{"formula": "InGaZnO4 in the amorphous phase", "case": "In atom (bonded to 6 O at 2.06 to 2.34 Å), quenched structure 4, no defects", "xc": "HSE06 on r2SCAN geometries", "remark": "such values missed their lab check, which had only other elements; a learned potential made the glass", "quadrupole coupling C_Q of ¹¹⁵In [MHz]": -275}
{"formula": "In2O3 in the amorphous phase", "case": "In atom (bonded to 5 O at 2.09 to 2.28 Å), quenched structure 1, no defects", "xc": "HSE06 on r2SCAN geometries", "remark": "such values missed their lab check, which had only other elements; a learned potential made the glass", "quadrupole coupling C_Q of ¹¹⁵In [MHz]": 283}
{"formula": "amorphous oxide with a metal composition of In:Ga:Zn = 3:1:2", "case": "In atom (bonded to 5 O at 2.08 to 2.23 Å), quenched structure 4, no defects", "xc": "LAK on r2SCAN geometries", "remark": "such values missed their lab check, which had only other elements; a learned potential made the glass; the sign means little, as η is near 1", "quadrupole coupling C_Q of ¹¹⁵In [MHz]": -140}
{"formula": "amorphous oxide with a metal composition of In:Ga:Zn = 2:1:1", "case": "In atom (bonded to 6 O at 2.15 to 2.27 Å), quenched structure 7, no defects", "xc": "HSE06 on r2SCAN geometries", "remark": "such values missed their lab check, which had only other elements; a learned potential made the glass", "quadrupole coupling C_Q of ¹¹⁵In [MHz]": -148}
{"formula": "amorphous oxide with a metal composition of In:Ga:Zn = 5:1:3", "case": "In atom (bonded to 5 O; 3.85 Å from the defect) at an O vacancy holding one H (charge +1; as H on metal; the missing O was bonded to 3 In and 1 Zn; nearest metals In at 2.0 Å, In at 2.4 Å, In at 2.5 Å, Zn at 2.9 Å and In at 3.4 Å)", "xc": "HSE06 on r2SCAN geometries", "remark": "such values missed their lab check, which had only other elements; a learned potential made the glass; the structure isn't a minimum in HSE06", "quadrupole coupling C_Q of ¹¹⁵In [MHz]": 268}